Simulation summary

Within r2SCAN+rVV10, thiospinel CuZr₂S₄ (element: Cu) is found to have a binding energy of the most weakly bound Cu atom of 0.06 eV, a decrease in cell volume on removing the least strongly bound Cu atom of 0.5 Å³ and a change in total magnetization of the cell upon extraction of one copper atom of 0.00 Bohr magnetons.